According to r2SCAN+rVV10//rev-vdW-DF2, the reaction Me-amd* → CH3NC(CH3)NCH2* + H* on Ni/Si-terminated NiSi(010) (axes b < a < c) (Me-amd: N,N'-dimethylacetamidinate) (remark: not checked against measurements) has an energy change of the surface reaction, each species adsorbed on its own of -0.51 eV. At the RPBE//rev-vdW-DF2 level, the reaction H2O* → OH* + H* on Ir(111) precovered with 7.8 CO per nm² (1.03 nm² cell) (remark: not checked against measurements) shows an energy change of the surface reaction, each species adsorbed on its own of 0.51 eV. According to r2SCAN+rVV10//rev-vdW-DF2, NiCl2* + Al* → AlCl* + NiCl* on Ni(111) (remark: this method puts whole depositions too far uphill) has an energy change of the surface reaction, each species adsorbed on its own of -0.39 eV. According to r2SCAN+rVV10//rev-vdW-DF2, CH3CH(CH2)CH3 ligand loss, Al(CH3CH(CH2)CH3)Cl2* → AlCl2* + CH3CH(CH2)CH3*, on the Al/Ru-terminated (110) face of RuAl (remark: this method puts whole depositions too far uphill; the slab's lower magnetic state isn't used) has an energy change of the surface reaction, each species adsorbed on its own of 0.02 eV.